ZrCrRh6C (space group F-43m) was studied in GGA-PBE, where its formation enthalpy equals -0.33 eV/atom.
Within PBEsol, harmonic, CsK2Zn3As3 (space group P-62m) (element: K) is found to have a lowest Γ-point optical phonon frequency (PBEsol, negative if imaginary) of 61 cm^-1, a PBEsol wavenumber of the highest mode at q = 0 with no LO-TO correction of 252 cm^-1, a lowest phonon frequency at cell-doubling q-points (PBEsol, negative if imaginary) of 32 cm^-1, a most negative imaginary-mode wavenumber calculated with the PBEsol functional (0 if none) of 0 cm^-1, a highest phonon frequency calculated with PBEsol of 261 cm^-1 and a ⟨ωph⟩ from PBEsol of 123 cm^-1.
Within r²SCAN+U, CoFe2CrO6 (space group R3) is found to have a calculated density of 5.49 g cm⁻³ and an energy relative to competing phases of 49 meV per atom.
LiBePO4 (space group R3) was studied in an optimally tuned hybrid, where its calculated energy gap equals 10.46 eV.
In experiments on NaFeO2 (Pna21), the Néel temperature is 723 K (β, weak ferromagnetism sets in at same temperature). β-NaFeO2 (transition: Néel) was studied in r²SCAN fit to orders, Monte Carlo, where its T_N from exchange constants fitted to spin-configuration energies equals 1029 K.
Within HSEsol, RbTl2I3 (space group I4/mmm) is found to have a calculated energy gap of 3.01 eV.
Ta3W2Ge3C (space group P6_3/mcm) was studied in r²SCAN, where its formation enthalpy equals -0.23 eV/atom.
Cu3Hg(OH)6Cl2 (space group R-3m) was studied in r²SCAN+rVV10, where its maximum on-site magnetic moment equals 0.68 Bohr magnetons, its μ_0M_s equals 0.00 T and its min(E_non-FM) − EFM equals -33 meV per magnetic atom.
AgSe2 (space group Pnnm) was studied in r²SCAN, where its volume per atom equals 23.5 Å³ per atom.
Within r²SCAN, Fe4Co2IrPt (space group P4/mmm) is found to have a formation enthalpy of -0.18 eV/atom.
Within GW (G₀W₀@r²SCAN), KBaAs (space group P6_3/mmc) (start: r²SCAN) is found to have a calculated energy gap of 1.42 eV.
Within HSEsol, AgSn2SbSe4 (space group Cmmm) is found to have a net magnetic moment μ of 0.00 Bohr magnetons per atom.